| formula | case | method | remark | result |
|---|---|---|---|---|
| clean p(2×2)-reconstructed Si$_{0.5}$Ge$_{0.5}$(100) surface with asymmetric dimers | reaction Ge2H6 → GeH2(GeH3)* + H*, 1.22 nm² supercell | r2SCAN+rVV10 | one random arrangement of the alloy | Ge-Ge separation at the saddle point (bond formed in the reaction) 3.11 Å; d$_{TS}$(H–Si) of the bond formed in the reaction 1.81 Å; d$_{TS}$(Ge–H) of the bond cleaved in the reaction 1.68 Å; lower bound on the imaginary frequency of the transition state 78 cm^-1; zero-point correction to the activation energy measured from the separated reactants -0.05 eV |
| bare Ge(001)-2×1 surface | reaction Ge2H6(g) → Ge2H5* + H* (dissociative adsorption) at the two atoms of one dimer (bare Ge and bare Ge), 2.56 nm² surface cell | r2SCAN+rVV10 | - | d(Ge–Ge) at the TS (bond formed) 2.95 Å; transition-state interatomic distance of the H–Ge bond made in the reaction 1.69 Å; d(Ge–H) at the TS (bond cleaved) 1.82 Å; lower bound on the imaginary frequency of the transition state 241 cm^-1 |
| bare Ge$_{0.875}$Sn$_{0.125}$(001)-2×1 surface, epitaxially strained to germanium (−1.9%) | reaction GeH4(g) → GeH3* + H* (dissociative adsorption) at the two atoms of one dimer (bare Ge and bare Ge), 2.56 nm² surface cell | r2SCAN+rVV10 | one random arrangement of the alloy | d(Ge–Ge) at the TS (bond formed) 2.87 Å; transition-state interatomic distance of the H–Ge bond made in the reaction 1.65 Å; d(Ge–H) at the TS (bond cleaved) 1.88 Å; lower bound on the imaginary frequency of the transition state 354 cm^-1 |